Calculated properties

MS2 gives S substituting for P (site 4 of 5) in In6P5As (space group P1) (1 in 10) (remark: doubtful: it includes the strain energy of another functional's geometry) a substitutional energy of 0.17 eV.
PBE predicts that a Pb-on-Al substitution (PbAl) (site 2 of 2) in ordered Al0.75In0.25 (space group I4/mmm, no. 139) (1-in-24 replacement) (remark: doubtful: it includes the strain energy of another functional's geometry) has a substitutional energy of 0.75 eV.
PBEsol gives a B-on-Be substitution (BBe) in beryllium oxide (space group P42/mnm, no. 136) (1-in-16 replacement) a substitutional energy of 5.90 eV.
r2SCAN+SOC gives an Al-on-C substitution (AlC) in CSi7 (space group Pmm2, no. 25) (1-in-4 replacement) (remark: doubtful) a substitutional energy of -0.21 eV.
PBE predicts that a Pd-on-Ag substitution (PdAg) (next to 10 Ag and 2 Al) in AlAg (space group P2/m, no. 10) (1-in-16 replacement) has a substitutional energy of -0.67 eV.
WC predicts that a F-on-O substitution (FO) in cuprite (copper(I) oxide) (1-in-8 replacement) has a substitutional energy of 1.31 eV.
PET-OMat-S (machine-learned potential) gives a Sb-on-Ti substitution (SbTi) in TiLa2PbO6 (space group R-3, no. 148) (1-in-4 replacement) a substitutional energy of 5.09 eV.
r2SCAN gives a B-on-C substitution (BC) in NbTiC2 (space group R-3m, no. 166) (1-in-14 replacement) a substitutional energy of 0.57 eV.
r2SCAN gives Mn substituting for Ru in RuNiSi4 (space group P4/mmm) (1 in 4) (remark: doubtful: it includes the strain energy of another functional's geometry) a substitutional energy of 0.86 eV.
PET-OMat-S (machine-learned potential) gives Ge substituting for Ga in GaAlAsSb (space group Pmm2) (1 in 8) a substitutional energy of 0.80 eV.
PBE gives Sn substituting for P in Au2PbP2 (space group Cmcm) (1 in 12) a substitutional energy of 0.78 eV.
PBE+D3(BJ) gives a Sn-on-Si substitution (SnSi) (site 2 of 3) in ordered Ge1.5Si1.5N4 (space group Pm, no. 6) (1-in-6 replacement) (remark: doubtful: it includes the strain energy of another functional's geometry) a substitutional energy of 3.65 eV.
PBE gives a Se-on-Br substitution (SeBr) in ordered CsCl0.5Br0.5 (space group R-3m, no. 166) (1-in-7 replacement) a substitutional energy of 2.95 eV.
PET-OMat-S+D3(BJ) (machine-learned potential) gives Mg substituting for Zn in wurtzite ZnTe (space group P63mc) (under +0.8% of biaxial strain in the (0001) plane, 1 in 18) a substitutional energy of -0.83 eV.
LDA gives a Ti-on-Nb substitution (TiNb) (site 2 of 2) in Nb2YLaO8 (space group C2, no. 5) (1-in-4 replacement) a substitutional energy of 1.74 eV.
PBEsol gives Sb substituting for S (site 4 of 5) in a sheet of Nb2W2MoS10 (1 in 20) a substitutional energy of 2.36 eV.
vdW-DF-C09 gives S substituting for N (next to 3 Nb and 3 Ta) in TaNb2N3 (space group Cm) (1 in 18) (remark: doubtful: it includes the strain energy of another functional's geometry) a substitutional energy of 2.58 eV.
LDA gives a Ga-on-Zn substitution (GaZn) in zinc selenide (1-in-16 replacement) (remark: doubtful: it includes the strain energy of another functional's geometry) a substitutional energy of 1.40 eV.
PBE predicts that a Si-on-Ge substitution (SiGe) in SnZn2GeO6 (space group R3, no. 146) (1-in-4 replacement) has a substitutional energy of -2.47 eV.
PBE predicts that Al substituting for Si (site 4 of 13) in Ge3Si13 (space group P1) (1 in 26) (remark: doubtful: it includes the strain energy of another functional's geometry) has a substitutional energy of 0.69 eV.
r2SCAN+SOC gives a Cd-on-Hg substitution (CdHg) in ZnHg2Te3 (space group C2, no. 5) (1-in-8 replacement) (remark: doubtful: it includes the strain energy of another functional's geometry) a substitutional energy of -0.42 eV.
r2SCAN predicts that a Sb-on-Cd substitution (SbCd) in CdPb3Te4 (space group R-3m, no. 166) (1-in-4 replacement) has a substitutional energy of 1.30 eV.
PBE predicts that an In-on-Sn substitution (InSn) (3-fold site) in Sn2CGe (space group R3m, no. 160) (1-in-14 replacement) (remark: doubtful: it includes the strain energy of another functional's geometry) has a substitutional energy of -0.55 eV.
LDA predicts that a B-on-C substitution (BC) (site 4 of 4) in Sn2Si3C4Ge (space group Cm, no. 8) (1-in-12 replacement) (remark: doubtful: it includes the strain energy of another functional's geometry) has a substitutional energy of -0.56 eV.